Crystal, Space group, System, Functional, Remark, Result
SrAuIn3, I4mm, -, r²SCAN+D3(BJ)+SOC, -, density of states within about 0.2 eV of the Fermi level 0.370 states/eV per atom
AgCu2Al, Pm, -, rSCAN, doubtful: it includes the strain energy of another functional's geometry, energy of formation -0.01 eV/atom
In4GaYN6, "P3, No. 143", -, AM05, -, computed smallest direct gap 0.819 eV
orthorhombic silicon disulfide, -, (010)-plane biaxial strain: -4.5%, r²SCAN+D4, -, median energy of the optical transitions 8.017 eV
TiGeO4, "I-4, No. 82", (001)-plane biaxial strain: +0.75%, DD-RSH-CAM, -, computed smallest direct gap 9.419 eV
YCoC, "P42/mmc, No. 131", -, DFT (LDA), -, density of states within about 0.2 eV of the Fermi level 0.781 states/eV per atom; spin polarisation near the Fermi level -17.55 %; largest spin moment on one atom 0.173 μB
Pb3CdSSe3, "Imm2, No. 44", +1% [100] uniaxial strain, DFT-PBEsol, -, hole mass (harmonic mean over directions) 0.231 m_e
CoNiAl12, "P-1, No. 2", "uniaxial [001] strain of +2.4%, laterally clamped", GAM, -, "density of states within about 0.4 eV of the Fermi level 0.397 states/eV per atom; energy relative to the unstrained cell 5.362 meV/atom; uniaxial stress, positive in tension 4.980 GPa"